Calculated properties

PBEsol gives La5GaAl2 in I4/mcm, no. 140 a density of electronic states g(E) within roughly 0.4 eV on either side of the Fermi level of 1.090 states/eV per atom.
HSE06 predicts that ruthenium on the platinum site (Ru_{Pt}) in Cr3Si-type Nb3Pt (12.5% Ru) has a density of electronic states g(E) within roughly 0.4 eV on either side of the Fermi level of 0.788 states/eV per atom.
r2SCAN+rVV10 gives chlorine on the oxygen site (Cl_{O}) (next to 2 Al) in brownmillerite Ca2MnAlO5 (1 in 20) a density of electronic states g(E) within roughly 0.4 eV on either side of the Fermi level of 0.036 states/eV per atom, a spin polarization near the Fermi level of 99.98 %, a total magnetic moment per cell of 17 μ_B and a maximum atom-resolved spin moment of 3.632 μ_B.
HSE06 predicts that Au substituting for Cu (next to 5 In and 9 Ni) in Ni5Cu3In4 in P3m1 (1 in 9) has an energy of substitution of 0.16 eV.
r2SCAN gives the Au3Cu2Zn3 (10-10) surface in P-62m, no. 189 (18.1 Å film) a density of electronic states g(E) within roughly 0.2 eV on either side of the Fermi level of 0.306 states/eV per atom.
vdW-DF2 predicts that gallium on the cobalt site (Ga_{Co}) (site 1 of 2) in Co3Se4O10Cl2 in C2/m, no. 12 (1 in 6) (remark: doubtful: the cells may be in different spin or electronic states, so their differences needn't come from the stated change) has a calculated largest energy gap near the Fermi level of 0.833 eV.
mTASK predicts that the RbCaCl3 (101) surface in P4/mbm, no. 127 (8.7 Å film) has an ionization potential (IP) of 7.58 eV.
BEEF-vdW gives the Cu2In (001) surface in Cmcm, no. 63 (8.5 Å film) a work function φ of 4.54 eV.
vdW-DF-cx predicts that the CaInO2Cl (100) surface in C2/m, no. 12 (21.6 Å film) (remark: doubtful: it includes the strain energy of another functional's geometry) has a surface energy σ of 0.87 J m⁻².
r2SCAN predicts that the Sc3RuGa2Al3 (10-10) surface in P-62m, no. 189 (11.4 Å film) has a density of electronic states g(E) within roughly 0.2 eV on either side of the Fermi level of 0.655 states/eV per atom.
r2SCAN gives a neutral Ta vacancy in Ti2TaB6 in P-31m (54-atom cell) a density of electronic states g(E) within roughly 0.4 eV on either side of the Fermi level of 0.162 states/eV per atom.
r2SCAN predicts that the Co8Pt3 (100) surface in C2/m, no. 12 (11.7 Å film) has a mean distance to the closest neighbouring atom of 2.482 Å, a slab thickness d between the centres of the outermost atoms of 11.21 Å and a minimum atomic pair distance r_min of 2.352 Å.
PBEsol predicts that Zr5Zn4Ga in P4/mmm, no. 123 has an atomic volume of 17.8 Å³/atom.
r2SCAN predicts that a neutral tin-on-cadmium antisite defect (Sn_{Cd}) in Sc2CdSnO6 in R3, no. 146 (40-atom cell) has an average nearest-neighbor outward relaxation at the defect site of 0.073 Å and a maximum host-atom displacement of 0.127 Å.
rev-vdW-DF2 gives a 2D sheet of h-BN in P63/mmc, no. 194 (5 layers) a cleaving energy of 0.38 J m⁻².
r2SCAN-L gives a neutral barium-on-lead antisite defect (Ba_{Pb}) (site 1 of 2) in BaPb2Ti3O9 in Pm, no. 6 (30-atom cell, from the pure elements) (remark: doubtful: it includes the strain energy of another functional's geometry) a formation energy of -4.09 eV.